First-principles data

Ca3Cu2Sn3 in C2/m by DFT (r2SCAN) → L* 78, a* value 6, b* value 3, CIELAB chroma C* 7
Sc3Ir2Ga in No. 123 by DFT (r2SCAN) → L* 77, a* value 2, b* value 10, CIELAB chroma C* 10
NiPd3Ge2 in No. 72 by DFT (r2SCAN) → L* 78, a* value 3, b* value 3, CIELAB chroma C* 4
CaMg2Al2 in No. 139 by DFT (r2SCAN) → L* 80, a* value 9, b* value -1, CIELAB chroma C* 9
Sc3Pd12Zn in P4/mmm by DFT (r2SCAN) → L* 81, a* value -4, b* value -8, CIELAB chroma C* 9
Y2Pd21Si6 in No. 225 by DFT (r2SCAN) → L* 79, a* value 2, b* value 7, CIELAB chroma C* 7
BaSrCu2As2 in P-3m1 by DFT (r2SCAN) → L* 71, a* value -1, b* value -1, CIELAB chroma C* 1
Mg2Ni3Al in P63/mmc by DFT (r2SCAN) → L* 80, a* value 2, b* value 13, CIELAB chroma C* 13
LaCuAlSi2 in I-4m2 by DFT (r2SCAN) → L* 76, a* value 5, b* value 0.00, CIELAB chroma C* 5